Calculated properties

AM05 run on Sc₃InN₄ (R3̄m), +1.5% strain applied along the [11̄00] axis finished: volume per atom = 12 Å³/atom
PET-OMat-S (machine-learned potential) run on Ga5AlP6 (P3m1), -1% biaxial strain in the (0001) plane finished: volume per atom = 21 Å³/atom
vdW-DF-cx run on InGa₄PSb₄ (R3m) finished: DOS near E_F (about ±0.2 eV) = 0.063 states/eV per atom
optB88-vdW run on hexagonal Li₃Sb (remark: without LO-TO splitting) finished: top zone-centre optical mode = 420 1/cm
DFT-PBE run on Al3N2As (P3m1) finished: ρλ along the c-axis = 26.25 10⁻¹⁶ Ω m²
DFT-PBEsol run on CoNiRuSi₆ (Imm2) finished: a-axis lattice constant = 3.788 Å, b = 5.529 Å, lattice constant c = 11.49 Å, D_calc = 5.345 g/cm^3, average nearest-neighbor distance ⟨d_NN⟩ = 2.319 Å
AM05 run on HfTaC2 (P4/mmm) finished: E_form = -0.8 eV atom⁻¹
BLYP run on CoFeB (Ima2) finished: DOS near E_F (about ±0.2 eV) = 0.655 states/eV per atom, spin polarisation near the Fermi level = -28.83 %, highest spin magnetic moment among all atomic sites = 2.208 μB
PET-OMat-S (machine-learned potential) run on AlIn₃Sb₄ (P4̄3m) finished: lowest zone-center optical phonon frequency (negative if imaginary) = 34.67 1/cm
DFT-PBEsol run on La₂ScAlO₆ (P4/mmm) finished: a-axis lattice constant = 3.928 Å, lattice constant c = 7.725 Å, D_calc = 6.208 g/cm^3, average nearest-neighbor distance ⟨d_NN⟩ = 2.068 Å, shortest Al nearest-neighbour distance = 1.813 Å, distance from Al to its farthest first-shell neighbor = 1.964 Å
DFT-PBE run on WSSe, two-dimensional crystal (remark: doubtful) finished: electron affinity = 3.3 eV
DFT-r2SCAN run on 8H-ZnS (P6₃mc), -1.6% equibiaxial strain in (0001) finished: theoretical band gap E_g = 2.8 eV [experimental value: unstrained ZnS (8H, P63mc): band gap 3.83 eV]